Computed values

With DFT-r2SCAN, we obtain for magnesium platinum oxide (MgPt₂O₄) (space group P4₂/mmc) a volume per atom of 12.3 A^3/atom. With DFT-r2SCAN, we obtain for CaPdSi3 (space group I4mm) a volume per atom of 17.6 A^3/atom. With DFT-r2SCAN, we obtain for Ba5 C24 F8 (space group P3̄) a volume per atom of 13.1 A^3/atom. With DFT-r2SCAN, we obtain for Na4Sn2P2Cl3 (space group R-3m) a volume per atom of 22.9 A^3/atom. With DFT-r2SCAN, we obtain for the V-Ru-Ir compound VRuIr₆ (space group P4₃32) a volume per atom of 14.0 A^3/atom. With r²SCANh, we obtain for yttrium magnesium aluminum carbide (YMg₅Al₉C₁₀) (space group P1) a volume per atom of 11.8 A^3/atom. Calculations on zinc gallium tin nitride (ZnGa₃SnN₅) (space group P2₁) with DFT-r2SCAN yield a volume per atom of 12.2 A^3/atom. Calculations on lithium calcium hydride (LiCaH₃) (space group Pnma) with DFT-r2SCAN yield a volume per atom of 10.3 A^3/atom. Calculations on B2 Be1 C2 (space group Pmmn) with DFT-r2SCAN yield a volume per atom of 7.8 A^3/atom. Calculations on Co1 Sb1 Te1 (space group P2₁/c) with DFT-r2SCAN yield a volume per atom of 20.9 A^3/atom. Calculations on samarium vanadium oxide (Sm₂V₂O₇) (space group Fd3̄m) with r²SCAN+U yield a volume per atom of 11.9 A^3/atom. With DFT-r2SCAN, we obtain for Na3LiBe2F8 (space group P21/c) a volume per atom of 10.8 A^3/atom. With r²SCANh, we obtain for Cu2 Pb1 Se4 Si1 (space group P3₁21) a volume per atom of 23.5 A^3/atom. With r²SCAN+U, we obtain for copper gallium oxide (CuGa₂O₄) (space group I4₁/amd) a volume per atom of 10.2 A^3/atom. Calculations on the Hf-Sn compound Hf₃Sn (space group P6₃/mmc) with DFT-r2SCAN yield a volume per atom of 21.5 A^3/atom. With DFT-r2SCAN, we obtain for C3 Cl1 S1 Ta4 (space group R3m) a volume per atom of 14.0 A^3/atom.